Simulation summary

Compound	Case	Functional	Remark	Pd 3d5/2 core-level binding energy relative to E_F (calibrated against one experimental peak) [eV]	Pd 3d5/2 chemical shift referenced to the substrate's own Pd 3d5/2 line [eV]
clean Pd(111)	surface Pd atom (bonded to 9 Pd, and to In of the adsorbate; level with the adsorbate-free surface's top heavy atom; one of 3 alike) beside reacted InMe3 (split into CH3In (on Pd) and 2 × CH3 (on Pd)), adsorbed at an areal density of 0.95/nm²	RPBE ΔSCF on r2SCAN+rVV10 geometries	its lab check passed, but had no case like this; other products may be lower	335.24	0.15